Simulation summary

When Cs2PtF6 [P-3m1] is calculated with r²SCAN+rVV10, the elastic shear modulus is 15 GPa and the Young's modulus (Y) is 38 GPa. We ran r²SCAN+rVV10 on CsSbTeO6 [Imma] and found that its elastic shear modulus is 91 GPa and its Young's modulus (Y) is 223 GPa.